DFT results

Formula	System	Functional	Remark	Log10 of the reaction probability per collision from the gas (300 °C, if the layer doesn't block it)
reaction Ru(C2H5)Cp(CO)2* → Ru(C2H5)(CO)2* + (Cp)* on Ru(0001) precovered with 3.1 C2H5 per nm²	1.59 nm² cell	harmonic transition-state theory on rev-vdW-DF2	this method missed its lab check on clean surfaces' barriers; the barrier may be too high, as the path starts above the reactants' lowest state; the path may rise further; any barrier to entering the layer is left out; only an estimate, as no saddle converged; may be too fast, as any rise to the separated fragments isn't counted	0.0